Calculated properties

* Bi1 Ca1 Na1 (space group F-43m): LDA (VWN) harmonic average of the effective mass of holes over crystal directions 1.636 mₑ
* calcium gallate (CaGa2O4) (space group Fd-3m): DFT (LDA) harmonic average of the effective mass of holes over crystal directions 3.352 mₑ, GH 42.45 GPa, E_Hill 117.7 GPa, stiffness matrix element C11 194.3 GPa, stiffness matrix element C12 160.4 GPa